First-principles data

formula  system  method  remark  result
splitting of adsorbed SiHN(C(CH₃)(NCH₃))(CH₃) into surface-bound SiH and N,N'-dimethylacetamidinate fragments on the CoSi₂(110) face terminated by both cobalt and silicon  Me-amd: N,N'-dimethylacetamidinate  harmonic transition-state theory on RPBE//rev-vdW-DF2  the barrier may be too low, as DFT didn't follow the whole path; an earlier saddle may be higher  log₁₀ of the forward rate constant kf (s⁻¹) at 200 °C 10.9; log₁₀ of the forward rate constant kf (s⁻¹) at 300 °C 11.3; log₁₀ of the forward rate constant kf (s⁻¹) at 400 °C 11.7; log₁₀(k_−1/s⁻¹), reverse step, per site with θ = 1 for each reacting adsorbate, T = 300 °C 2.3
the reaction MoOCl3* → MoOCl2* + Cl* on Si-terminated Mo5Si3(110)  -  harmonic transition-state theory on rev-vdW-DF2  this method missed its lab check on barriers; a bond is so stretched that an adsorbate may be little more than its pieces; the barrier may be too low, as DFT didn't follow the whole path  log₁₀ of the forward rate constant kf (s⁻¹) at 200 °C 10.7; log₁₀ of the forward rate constant kf (s⁻¹) at 300 °C 11.0; log₁₀ of the forward rate constant kf (s⁻¹) at 400 °C 11.2
MoI₄* + Zn* → MoI₃* + ZnI* on Mo(110) (14.3 Zn/nm² precoverage)  1.12 nm² cell  harmonic transition-state theory on optB88-vdW//rev-vdW-DF2  the same calculation in rev-vdW-DF2 missed its lab check on clean surfaces' barriers; the path's real top is probably higher; only an estimate, as no saddle converged; may be too fast, as any rise to the separated fragments isn't counted  log₁₀(k1/s⁻¹), forward step, per site with θ = 1 for each adsorbed reactant, T = 200 °C 9.1; log₁₀(k1/s⁻¹), forward step, per site with θ = 1 for each adsorbed reactant, T = 300 °C 9.7; log₁₀(k1/s⁻¹), forward step, per site with θ = 1 for each adsorbed reactant, T = 400 °C 10.1
HfSi(210) surface reaction Si₂H₆* → SiH₃SiH₂* + H* (Si-terminated slab, cell edges b < c < a)  -  harmonic transition-state theory on r2SCAN+rVV10//rev-vdW-DF2  the same calculation in rev-vdW-DF2 missed its lab check on barriers; an adsorbate has partly split  log₁₀ of the forward rate constant kf (s⁻¹) at 200 °C 8.7; log₁₀ of the forward rate constant kf (s⁻¹) at 300 °C 9.5; log₁₀ of the forward rate constant kf (s⁻¹) at 400 °C 10.1; log₁₀(k_−1/s⁻¹), reverse step, per site with θ = 1 for each reacting adsorbate, T = 300 °C 6.9
elementary step Co(CO)₄* → Co(CO)₃* + CO* on the Co/Si termination of CoSi(100) in the presence of 13.7 preadsorbed Si atoms/nm²  1.17 nm² cell  harmonic transition-state theory on r2SCAN+rVV10//rev-vdW-DF2  the same calculation in rev-vdW-DF2 missed its lab check on clean surfaces' barriers; the surface itself rearranges; the saddle has no imaginary mode on a rigid slab; the slab's lower magnetic state isn't used; may be too fast, as any rise to the separated fragments isn't counted  log₁₀ of the forward rate constant kf (s⁻¹) at 200 °C 9.5; log₁₀ of the forward rate constant kf (s⁻¹) at 300 °C 10.1; log₁₀ of the forward rate constant kf (s⁻¹) at 400 °C 10.4
decomposition of NH₃* to NH₂* + H* on the (101̄5) surface of ruthenium precovered with ethylbenzene at 1.8 molecules per square nanometer  1.69 nm² cell, PhEt: ethylbenzene  harmonic transition-state theory on RPBE//rev-vdW-DF2  -  log₁₀ of the forward rate constant kf (s⁻¹) at 200 °C 3.1; log₁₀ of the forward rate constant kf (s⁻¹) at 300 °C 4.9; log₁₀ of the forward rate constant kf (s⁻¹) at 400 °C 6.2; log₁₀(k_−1/s⁻¹), reverse step, per site with θ = 1 for each reacting adsorbate, T = 300 °C -0.1
the reaction Rh(cyclo[C(CHCH3)CHCHCHCH])* → Rh* + cyclo[C(CHCH3)CHCHCHCH]* on Rh(211)  -  harmonic transition-state theory on rev-vdW-DF2  this method missed its lab check on barriers; an adsorbate's ring lies on the surface, and has nearly left its metal; close to its periodic image, so may depend on the cell's size  log₁₀ of the forward rate constant kf (s⁻¹) at 200 °C 8.1; log₁₀ of the forward rate constant kf (s⁻¹) at 300 °C 9.0; log₁₀ of the forward rate constant kf (s⁻¹) at 400 °C 9.6
elementary step WO(C₂H₅)F₃* + H* → WOF₃* + C₂H₆* on W(110)  -  harmonic transition-state theory on r2SCAN+rVV10//rev-vdW-DF2  the same calculation in rev-vdW-DF2 missed its lab check on barriers  log₁₀(k1/s⁻¹), forward step, per site with θ = 1 for each adsorbed reactant, T = 200 °C -0.7; log₁₀(k1/s⁻¹), forward step, per site with θ = 1 for each adsorbed reactant, T = 300 °C 1.8; log₁₀(k1/s⁻¹), forward step, per site with θ = 1 for each adsorbed reactant, T = 400 °C 3.6; log₁₀(k_−1/s⁻¹), reverse step, per site with θ = 1 for each reacting adsorbate, T = 300 °C 0.9
dissociation of adsorbed (CH₃)₃CNH₂ into CH₃C(CH₂)(CH₃)NH₂* and H* on Ir(111) bearing 1.9 hexafluoroacetylacetonate per nm²  1.61 nm² cell, hfac: hexafluoroacetylacetonate  harmonic transition-state theory on r2SCAN+rVV10//rev-vdW-DF2  the same calculation in rev-vdW-DF2 missed its lab check on clean surfaces' barriers; may be too fast, as any rise to the separated fragments isn't counted  log₁₀ of the forward rate constant kf (s⁻¹) at 200 °C 7.9; log₁₀ of the forward rate constant kf (s⁻¹) at 300 °C 8.7; log₁₀ of the forward rate constant kf (s⁻¹) at 400 °C 9.3
reaction Al(N(CH₃)₂)* + H* → Al* + HN(CH₃)₂* on Al-terminated Ni₂Al₃(101̄1)  -  harmonic transition-state theory on r2SCAN+rVV10//rev-vdW-DF2  the same calculation in rev-vdW-DF2 missed its lab check on barriers; the saddle is only one stage's, and another may be higher; DFT didn't follow the whole path  log₁₀(k1/s⁻¹), forward step, per site with θ = 1 for each adsorbed reactant, T = 200 °C -3.8; log₁₀(k1/s⁻¹), forward step, per site with θ = 1 for each adsorbed reactant, T = 300 °C -0.7; log₁₀(k1/s⁻¹), forward step, per site with θ = 1 for each adsorbed reactant, T = 400 °C 1.5; log₁₀(k_−1/s⁻¹), reverse step, per site with θ = 1 for each reacting adsorbate, T = 300 °C 2.0
reaction Ti(CH3CH(CH3)O)4* → Ti(CH3CH(CH3)O)3(CH3C(CH3)O)* + H* on Si-terminated C54-TiSi2(111) precovered with 7.7 Cl per nm²  1.82 nm² cell  harmonic transition-state theory on rev-vdW-DF2  this method missed its lab check on clean surfaces' barriers; the surface itself rearranges; an adsorbed state may be short-lived; the layer rearranges into a higher form than its reference, and a lower one may exist; may include a further rebuilding of the surface; may be too fast, as any rise to the separated fragments isn't counted  log₁₀ of the forward rate constant kf (s⁻¹) at 200 °C -3.3; log₁₀ of the forward rate constant kf (s⁻¹) at 300 °C -1.0; log₁₀ of the forward rate constant kf (s⁻¹) at 400 °C 0.7
SiH₃CH₃* dissociation to CH₃* and SiH₃* on the mixed Ni/Si termination of NiSi(010) (b < a < c setting)  -  harmonic transition-state theory on optB88-vdW//rev-vdW-DF2  the same calculation in rev-vdW-DF2 missed its lab check on barriers  log₁₀ of the forward rate constant kf (s⁻¹) at 200 °C 1.9; log₁₀ of the forward rate constant kf (s⁻¹) at 300 °C 3.7; log₁₀ of the forward rate constant kf (s⁻¹) at 400 °C 5.0; log10 of the reactive uptake coefficient per gas-surface collision at T = 300 °C -6.2